Simulation summary

Ta3Nb4C7 (R-3m), P substituting for C (site 2 of 4), 4.76% P; DFT-PBEsol; average DOS within approximately ±0.4 eV of the Fermi level: 0.344 states/eV per atom
orthorhombic intermetallic Fe$_{5}$Ga$_{3}$ (Cmmm); DFT (r2SCAN); average DOS within approximately ±0.4 eV of the Fermi level: 0.464 states/eV per atom; spin polarization near E$_{F}$: -33.35 %; max. atomic spin moment m$_{s}$: 2.777 μB
tetragonal intermetallic HfPd$_{6}$Ag (P4/mmm); vdW-DF2; average DOS within approximately ±0.4 eV of the Fermi level: 0.766 states/eV per atom
orthorhombic intermetallic Ti$_{2}$NbAl$_{9}$ (Immm); hybrid DFT (HSE06); average DOS within approximately ±0.4 eV of the Fermi level: 0.282 states/eV per atom
monoclinic ScHf$_{3}$Te$_{8}$ (scandium hafnium telluride) (C2/m), neutral N interstitial, 24-atom supercell; HSE06+D3(BJ); average DOS within approximately ±0.4 eV of the Fermi level: 0.303 states/eV per atom
B2 PdCu (Pm-3m), Ge substituting for Cu, 1 in 16; DFT (r2SCAN); average DOS within approximately ±0.4 eV of the Fermi level: 0.535 states/eV per atom
monoclinic intermetallic Sc$_{2}$Au$_{2}$Zn$_{3}$ (C2/m), neutral antisite Sc on the Zn sublattice (6-fold site), 28-atom supercell; DFT-PBEsol; average DOS within approximately ±0.4 eV of the Fermi level: 0.544 states/eV per atom
rhombohedral Zr$_{2}$AlN (zirconium aluminum nitride) (R$\bar{3}$m), neutral antisite Al on the Zr sublattice, 52-atom supercell; v2-sregTM; average DOS within approximately ±0.4 eV of the Fermi level: 0.393 states/eV per atom
trigonal Ca$_{3}$AuIn$_{3}$Ge$_{2}$ (calcium gold indium germanide) (P31m), neutral antisite Au on the Ge sublattice, 27-atom supercell; DFT (r2SCAN); average DOS within approximately ±0.4 eV of the Fermi level: 0.256 states/eV per atom
tetragonal LaRuPdSi$_{2}$ (lanthanum ruthenium palladium silicide) (I$\bar{4}$m2); DFT (LDA); average DOS within approximately ±0.4 eV of the Fermi level: 0.588 states/eV per atom
cubic Ba$_{2}$InReO$_{6}$ (barium indium rhenium oxide) (Fm$\bar{3}$m), substitutional Pb impurity at the In site, 1 in every 4 substituted; DFT-PBEsol; average DOS within approximately ±0.4 eV of the Fermi level: 0.349 states/eV per atom; spin polarization near E$_{F}$: 72.93 %; total magnetic moment per cell: 7 μB; max. atomic spin moment m$_{s}$: 1.236 μB
tetragonal intermetallic Y$_{3}$TiGa$_{12}$ (P4/mmm), neutral Ga self-interstitial, 32-atom supercell; SCAN+rVV10; average DOS within approximately ±0.4 eV of the Fermi level: 0.382 states/eV per atom
CaYNi2As2 (P63/mmc); mBEEF; average DOS within approximately ±0.4 eV of the Fermi level: 0.478 states/eV per atom
1T-VSe2 (P-3m1); v2-sregTM; average DOS within approximately ±0.4 eV of the Fermi level: 0.677 states/eV per atom; spin polarization near E$_{F}$: 56.38 %; max. atomic spin moment m$_{s}$: 1.094 μB
tetragonal Ni$_{8}$In$_{2}$P (nickel indium phosphide) (P4/mmm); BEEF-vdW; average DOS within approximately ±0.4 eV of the Fermi level: 0.806 states/eV per atom
orthorhombic intermetallic Pt$_{3}$Sn$_{2}$ (Cmcm), neutral vacant Pt site (9-fold site), 30-atom supercell; optB88-vdW; average DOS within approximately ±0.4 eV of the Fermi level: 0.382 states/eV per atom